DFT results

- tetragonal EuHBr (europium hydride bromide) (P4/nmm): PET-OMat-S (machine-learned potential) bulk elastic modulus 24 GPa
- Y3Sc3RhSi2 (P-62m): PET-OMAD-S (machine-learned potential) bulk elastic modulus 76 GPa
- tetragonal W2Mo5 (I4/mmm): PET-MAD-S 1.6 (machine-learned potential) bulk elastic modulus 198 GPa
- cubic La3CSb (Pm-3m): DFT-r2SCAN bulk elastic modulus 67 GPa
- tetragonal Nb5IrRh4 (P4/mmm): SevenNet-0 (machine-learned potential) bulk elastic modulus 228 GPa
- tetragonal Co2Ni (I41/amd): MEAM (force field) bulk elastic modulus 207 GPa
- orthorhombic Fe3RhPd2 (Cmmm): MACE-MPA-0 (machine-learned potential) bulk elastic modulus 169 GPa
- triclinic ZnHgGe2P2As2 (P1): DFT-PBEsol bulk elastic modulus 72 GPa
- hexagonal Ti4CuGaN2 (P-6m2): DFT-PBEsol bulk elastic modulus 170 GPa
- Sc3As2Te (C2/m): PET-MAD-S 1.6 (machine-learned potential) bulk elastic modulus 76 GPa
- monoclinic LiCdInSe3 (Cm): MACE-MPA-0 (machine-learned potential) bulk elastic modulus 32 GPa
- trigonal SrZn2F6 (P-31m): PET-MAD-S 1.6 (machine-learned potential) bulk elastic modulus 74 GPa